Simulation summary

HSE06+BSE predicts that TeP2O6F2 (P-3) (+1% biaxial strain in the (0001) plane, other dimensions held) has a ground-state direct-exciton binding energy of 0.873 eV, a lowest bright exciton energy of 4.191 eV and a refractive index at 589 nm including excitonic effects of 1.905.

HSE06 predicts that PdMoTi2 (Fm-3m) has a N(E) within ~0.2 eV of E_F of 0.273 states/eV per atom and a ⟨v_F⟩ of 5.046 10⁵ m/s.

HSE06 predicts that RuMo2TiN2 (Imm2) has a heat of formation of -0.5 eV atom⁻¹.

HSE12s predicts that In2Ga3AsBi4 (R3m) has a calculated band gap of 0.0 eV.